* tetragonal copper indium selenide CuIn2Se4 in #82: r²SCAN Allen-Dynes logarithmic average frequency ω_ln calculated with the r2SCAN functional 7.8 meV, electron–phonon coupling constant times mean square phonon energy in r2SCAN 53 meV²
* orthorhombic La-Co-Tl-Sn compound La3Co2TlSn6 (110) in #65: r2SCAN+rVV10 surface energy per unit area 1.03 J/m2
* AsCl2F in Pnma: r²SCAN net magnetization 0.00 μB per atom
* trigonal NbTaMgBa3O9 in #156: HSE calculated smallest direct band-gap energy E_g,dir 4.73 eV